Computed values

[r2SCAN meta-GGA] MoN [P63/mmc]: DOS near E_F (about ±0.2 eV) = 0.356 states/eV per atom, energy difference ΔE with respect to the P63mc phase = 11.91 meV per atom
[DFT-LDA] monoclinic CoPtSi₂ [P2₁]: DOS near E_F (about ±0.2 eV) = 0.394 states/eV per atom
[PBE+D3] tetragonal Ba₃Ge₂ [P4₃2₁2]: calculated minimum vertical band gap = 0.449 eV
[DFT-LDA] Cs2SBrF6 [Fm-3m]: DOS near E_F (about ±0.2 eV) = 0.406 states/eV per atom
[DFT (PBEsol)] D019 Fe₃Sn, spins alternating (0001) planes: DOS near E_F (about ±0.2 eV) = 0.964 states/eV per atom, maximum site-projected spin moment = 2.094 μB [observed: Fe3Sn (D0_19, P63/mmc): ordered moment = 2.27 μB (for Fe, 77 K)]
[HSE06@PBE] cubic BaSnO3 [Pm-3m], started as Amm2: calculated VBM–CBM gap = 2.52 eV [observed: band gap = 3.1 eV (perovskite)]
[PET-OMat-S (machine-learned potential)] trigonal Hf₃Ti₃Al₆C₁₀ [P3m1], at 10 GPa: cell volume per atom = 10.9 Å^3/atom
[r2SCAN meta-GGA] rhombohedral La₂InFeO₆ [R3̄]: maximum site-projected spin moment = 4.108 μB